First-principles data

## AgV2S4 [C2/m, #12]
r²SCAN results
m(V): 1.42 Bohr magnetons

## LiTl3U3Se8 [R-3m, #166]
r²SCAN+rVV10 results
energy above the convex hull: 41 meV atom⁻¹
cohesive energy Ec: 4.40 eV per atom
ρ_calc: 7.25 g/cm³
formation enthalpy with spin-orbit coupling: -1.154 eV per atom

## Fr2TaTe3O12 [R-3m, #166]
r²SCAN results
theoretical E_gap with SO coupling: 0.00 eV

## ordered LaIn0.5Al1.5 [Fmmm, #69]
r²SCAN results
second-order elastic constant C44: 53.4 GPa
second-order elastic constant C55: 47.9 GPa
second-order elastic constant C66: 47.9 GPa

## Sc2S3 [C2/m]
r²SCAN results
electron band mass: 0.50 mₑ

## Ba2PuTiO6 [Fm-3m, #225]
r²SCAN+U results
V/N: 14.8 Å3/atom

## Tl2CuAsO4 [P21, #4]
r²SCAN results
mean Bader atomic volume of thallium: 29.2 Å3
mean Bader atomic volume of copper: 14.9 Å3
mean Bader atomic volume of arsenic: 7.7 Å3
mean Bader atomic volume of oxygen: 15.1 Å3

## Ti3SnO [Pm-3m, #221]
r²SCAN results
Drude plasma energy ħΩ_p: 4.01 eV
root-mean-square Fermi velocity: 3.54 ×10⁵ m/s
ρλ: 11.0 ×10⁻¹⁶ Ω m²
current spin polarisation P: 5 %

## Sc2Nb4Sn3C3 [C2/c, #15]
r²SCAN results
mean net atomic charge of Sc from Bader analysis: 1.56 e
mean net atomic charge of Nb from Bader analysis: 1.28 e
mean net atomic charge of Sn from Bader analysis: -0.79 e
mean net atomic charge of C from Bader analysis: -1.95 e

## TaNbFe [Ima2, #46]
r²SCAN results
bulk modulus B: 194 GPa

## Ti4In2C [I41/amd, #141]
r²SCAN results
Ti 3d partial density of states at the Fermi level per eV per Ti atom: 0.63
In 5s partial density of states at the Fermi level per eV per In atom: 0.011
In 5p partial density of states at the Fermi level per eV per In atom: 0.092
C 2p partial density of states at the Fermi level per eV per C atom: 0.036

## Y2CuGa5 [I4mm]
r²SCAN results
G-modulus: 46.6 GPa
modulus of elasticity in tension: 114 GPa
Poisson's ratio ν: 0.22
ρ_calc: 6.42 g/cm³
K: 67.1 GPa
elastic anisotropy (universal index): 0.31

## Co2PdPtSi2 [P4mm, #99]
r²SCAN results
ρλ product along the least favorable axis: 14.3 ×10⁻¹⁶ Ω m²
current spin polarisation P: 7 %

## Ca4NiCo3Si8O24 [P1, #1]
r²SCAN+U results
magnetic moment per atom: 0.00 μB/atom

## Ca2Ir2In [C2/c, #15]
r²SCAN results
first-neighbor distance r(Ir–Ir): 2.46 Å
minimum Ir–In interatomic distance: 2.69 Å
minimum Ca–Ir interatomic distance: 2.98 Å

## CsInBrCl [R3m, #160]
r²SCAN+rVV10 results
ΔHf: -1.45 eV per atom